Simulation summary

With B3LYP-D4/C-PCM, we obtain for the second transition state in the aqueous cleavage of the Ti-N bond of Ti(OH)3-NH2 (a cluster model of the oxidised surface of a nitride of Ti) by HF (3 further explicit waters, etchant at 1 mol/L, a path on which the metal first binds the new group; at this point: Ti-N breaks) an imaginary frequency magnitude of 149 1/cm.
Calculations on a vacancy of Ga next to interstitial H in β-Ga2O3 (C2/m) (on the Ga site with 4 O neighbours at a mean 1.84 Å, net spin 1 μB at charge -1 and 0 μB at charge -2, in a metastable form at charge -1) with DD-r2SCAN (remark: such barriers missed their lab check, and real ones can be far lower) yield a height of the crossing point above the initial-state minimum in the configuration coordinate diagram, electron capture at q = -1 of 0.52 eV and a Marcus barrier height for electron trapping at the defect with charge -1 of 0.58 eV.
Calculations on an H atom (of a hydroxyl; nearest O at 0.973 and 1.85 Å; its O has Ga at 1.90 Å (which has 5 O), Zn at 2.02 Å (4 O)) at interstitial H (charge +1; as a hydroxyl; nearest metals Ga at 2.4 Å, Ga at 2.4 Å, Zn at 2.5 Å, Zn at 2.6 Å and Zn at 2.9 Å) in amorphous Ga-Zn oxide (Ga:Zn = 1:1) with LAK on r2SCAN geometries (remark: such values missed their lab check, which had only other elements; a learned potential made the glass) yield a ²H quadrupole coupling constant C_Q of 0.263 MHz and a quadrupolar asymmetry parameter ηQ of 0.08.
Calculations on a substitutional N atom neighboring a substitutional Se atom in diamond cubic silicon (Fd-3m) (0 charge state, S = 1/2, near-C3v symmetry) with HSE06 (remark: the cell is far too small for this state; sensitive to the k-mesh) yield a total net spin on nitrogen atoms of 0.02 electrons, a total net spin on selenium atoms of 0.03 electrons and a total net spin on silicon atoms of 0.96 electrons.
With r2SCAN+rVV10, we obtain for the reaction AlI* + F* + HI(g) → AlI2* + HF(g) at a top Al atom (originally bonded to 5 F) on α-AlF3(11-20) (simulation cell with a 1.39 nm² cross-section parallel to the surface) (remark: not checked against measurements; a state may be metastable) a ligand-uptake reaction energy of 0.93 eV.
With HSE06-D3(BJ) on r2SCAN+rVV10 geometries, we obtain for a bilayer of GaSe-type GaInS2 (S-Ga-In-S from the bottom) on SnSe2 in AbC BaaB stacking (stacking listed bottom to top, anions in uppercase, layers strained to a common in-plane lattice constant) (remark: not checked against measurements) a potential step (top vacuum minus bottom vacuum) of -375.4 mV.
With HSE06, we obtain for Li incorporated on the Al sublattice neighboring a N vacancy in 2H-aluminum nitride (charge 0, spin 1/2, about Cs symmetry, nucleus: Al with 4 N at 1.86 to 1.91 Å, 3.0 Å from the atom with the most spin, mean of 2 alike) (remark: rough, as it's sensitive to the k-mesh; the isotropic part lacks core polarization) a ²⁷Al isotropic hyperfine coupling constant of 10.8 MHz and a ²⁷Al anisotropic hyperfine constant b (A∥ = a + 2b) of 0.81 MHz.
With ωB97M-V//ωB97X-D3(BJ), we obtain for the product complex of the vapor-phase ligand redistribution RhF6 + Ga(CH3)3 → Rh(CH3)F5 + Ga(CH3)2F (spin multiplicity 4) (remark: not checked against measurements) an enthalpy at 298 K with respect to the infinitely separated reactants of -528.6 kJ/mol.
Calculations on the reaction Al-O + NH3 → Al-NH2 + H-O of one molecule with one Al-O bond in Al3O3N (amorphous) (at one Al–O bond (1.98 Å) chosen for its low-lying transition state, where the attacked Al has 4 O and 1 N neighbors and the leaving O has 3 Al, at 89° and 138° to the bond) with r2SCAN+rVV10 (remark: barely checked against measurements; a learned potential made the glass; other bonds change too; probably about 0.2 eV too low, to judge by coupled cluster on molecules; the search is unsure in glasses with a metal; includes the molecule's move from another atom, where it may react more easily; the attacked bond doesn't fully break; a higher saddle may lie on the way) yield a barrier height from the molecule's lowest-energy configuration adjacent to the bond of 0.59 eV.
Calculations on a free-standing (101) film of 8 cation layers cut from polar orthorhombic (Pca21) Hf0.5Zr0.5O2 (polar axis c, Hf and Zr in alternate planes, with 3 HF taken up on each face per 37 Å² cell) with r2SCAN+rVV10 (remark: not checked against measurements; includes the effect of the field from its faces' net charge; the bare film is only metastable; it may have no barrier to the lower form; only metastable) yield a ΔE per adsorbed HF with respect to the clean film (negative when adsorption is favored) of -2.158 eV.
Calculations on the reaction Sc(acac)3* → Sc(acac)2* + acac* on Al/Sc-terminated Al3Sc(111) precovered with 15.3 Al per nm² (2.03 nm² cell, acac: acetylacetonate) with rev-vdW-DF2 (remark: this method missed its lab check on clean surfaces' barriers; the surface itself rearranges; an adsorbed state may be short-lived; the barrier may be far too high, as the path may not begin at the reactant's lowest pose; DFT didn't follow the whole path) yield a transition-state energy relative to the adsorbed reactant of 0.64 eV.
Calculations on Hf diffusion via vacancies in niobium disilicide (P6222) (substituting for Nb, as a complex with a vacant Nb site) with r2SCAN yield a Bader atomic charge of hafnium in the transition-state configuration of 1.34 e, a Hf magnetic moment at the saddle point of 0 Bohr magnetons, a V_rel (saddle point) of 8.5 Å3, a shortest Hf–Si separation in the transition-state geometry of 2.60 Å and a shortest Hf–Nb separation in the transition-state geometry of 3.24 Å.
Calculations on Ca incorporated on the Al sublattice neighboring Si incorporated on the Al sublattice in α-aluminium oxide (R-3c) (charge -1, spin 1/2, about C1 symmetry, nucleus: O with 3 Al at 1.80 to 1.94 Å, 2.36 Å from the atom with the most spin) with r2SCAN on HSE06 geometries (remark: this charge is never the stable one) yield a quadrupolar coupling constant χ of oxygen-17 of 2.12 MHz and a Voronoi spin population of the atom of 0.087 electrons.
With RPBE//rev-vdW-DF2, we obtain for the reaction Ru(acac)2(CO)2* → Ru(CH3C(O)CHC(CH2)O)(acac)(CO)2* + H* on Ru(10-15) precovered with 5.9 NH per nm² (1.69 nm² cell, acac: acetylacetonate) (remark: the search may have missed a lower arrangement of the layer; it binds differently on the clean surface) a change in transition-state energy from the clean surface, with both energies relative to the gas of 0.79 eV.
With r2SCAN with HSE06 band edges, we obtain for Ag on Nb's site in B-Nb2O5 (C2/c) (in the growth that favours it most, with chemical potentials relative to the elements of 0 eV for Ag and -7.36 eV for Nb) (remark: an unsure finite-size correction; not checked against measurements) a defect formation energy at the valence band maximum (q = +6) of -2.15 eV.
With RPBE-D3//r2SCAN+rVV10, we obtain for AlMeCl2 adsorbed on bare monoclinic HfO2(-111) (0.76 intact molecules per nm²) (remark: not checked against measurements; counts from the monomer, though the vapour can be largely dimers) an adsorption energy E_ads (negative = exothermic) of -2.76 eV.
Calculations on P incorporated on the O sublattice in hafnium orthosilicate (I41/amd) with HSE06 (remark: an unsure finite-size correction; the host's gap may be too narrow; not checked against measurements) yield a (5+/7+) CTL above the VBM of 1.42 eV and a (5+/7+) CTL below the CBM of 5.82 eV.
With r2SCAN ΔSCF on r2SCAN+rVV10 geometries, we obtain for an O atom (bonded to 3 Pt of the surface) of the adsorbed product of the step OMe* → O* + CH3* (earlier: OMe is adsorbed alone) on bare Pt(111) (coverage 0.94 per nm²) (remark: the program warned about the relaxation's electronic state; the product may have lower forms) an O 1s core-level binding energy relative to EF (calibrated against one experimental peak) of 529.84 eV.
Calculations on a bilayer of HfSSe (S-Hf-Se from the bottom) on HfSSe (Se-Hf-S from the bottom) in AcB AcB stacking (stacking order: bottom → top, anions: uppercase) with rev-vdW-DF2 with spin-orbit coupling (remark: not checked against measurements) yield a valence-band maximum (VBM) at Γ vs. vacuum above the slab of -5.746 eV, a wavefunction weight on layer 1 from the bottom at the valence band edge Ev of 50 %, a wavefunction weight on layer 2 from the bottom at the valence band edge Ev of 50 %, a conduction band edge at M with respect to the vacuum level above the slab of -5.255 eV, a layer-projected weight of the conduction band minimum (CBM) on layer 1 from the bottom of 50 % and a layer-projected weight of the conduction band minimum (CBM) on layer 2 from the bottom of 50 %.
Calculations on an O atom (bonded to 2 In and 2 Ga; to 1 In and 2 Ga without the defect; 3.41 Å from the defect) at an O vacancy holding one H (charge -1; as H on metal; the missing O was bonded to 1 In, 2 Ga and 1 Zn; nearest metals Zn at 2.1 Å, In at 2.2 Å, Ga at 2.2 Å, Ga at 2.8 Å and Zn at 3.1 Å) in amorphous In-Ga-Zn oxide (In:Ga:Zn = 1:4:1) with LAK on r2SCAN geometries (remark: such values missed their lab check; a learned potential made the glass; it may ionize in a larger cell; metals trap two of the electrons, and in HSE06 such forms are almost never as stable as charge +1) yield a ¹⁷O quadrupole coupling constant (C_Q) of 3.55 MHz.
Calculations on the reaction Si-H + CH3OH → Si-OCH3 + H2 of one molecule with one Si-H bond in amorphous hydrogenated silicon carbide (a-SiC:H) containing 42 at.% hydrogen (Si40C44H60 model) (one representative scissile bond of 1.48 Å, first coordination shells: 1 H and 3 C around the attacked Si, 1 Si around the leaving H) with rev-vdW-DF2 on r2SCAN+rVV10 geometries (remark: barely checked against measurements; the glass is a bond-switching model; probably about 0.2 eV too low, to judge by coupled cluster on molecules) yield a barrier height ΔE‡ relative to the infinitely separated molecule and glass of 2.45 eV and a barrier height from the molecule's lowest-energy configuration adjacent to the bond of 2.37 eV.
With harmonic transition-state theory on r2SCAN+rVV10//rev-vdW-DF2, we obtain for ring opening of adsorbed cyclo[CH(O)CHCHCHCHCH] to CHCHCHCHCHCHO* on Rh(100) (remark: the same calculation in rev-vdW-DF2 missed its lab check on barriers) a log10 of the rate constant of the forward reaction in s⁻¹ at 200 °C of 3.7, a log10 of the rate constant of the forward reaction in s⁻¹ at 300 °C of 5.3, a log10 of the rate constant of the forward reaction in s⁻¹ at 400 °C of 6.5 and a log10 of the reverse rate coefficient in s⁻¹ at 300 °C of 1.6.
With LAK on r2SCAN geometries, we obtain for an O atom (neighbours Zn at 1.95 Å (which has 3 O), Ga at 1.97 Å (5 O), Zn at 2.02 Å (5 O), In at 2.26 Å (4 O); H at 2.12 Å; 2.12 Å from the defect) at an O vacancy with one H 3.9 Å away (charge 0; as H on metal; the missing O was bonded to 1 In, 2 Ga and 1 Zn; the metals nearest to the vacant site are In at 2.0 Å, Zn at 2.3 Å, Zn at 2.4 Å, In at 2.6 Å and Zn at 3.5 Å) in reduced-density amorphous InGaZnO4 (ρ = 5.24 g cm⁻³) (remark: a learned potential made the glass; it may ionize in a larger cell; this form is never the stable one in HSE06) an integrated s spin density within the atom's PAW sphere of 0.009 electrons and an α minus β p-electron population in the atom's PAW sphere of 0.055 electrons.
With optB88-vdW on rev-vdW-DF2 geometries, we obtain for an ordered monolayer of the sulfonic acid C10H5F17O3S (R-SO3H → RSO3* + H*, R = 1H,1H,2H,2H-perfluorodecyl, H* on a surface anion) on bare GaN(10-10) (2.43 molecules per nm², 2 per cell) (remark: this kind of calculation missed its lab check; such changes were mostly too negative) a coating-induced vacuum level shift without band bending of -0.08 eV.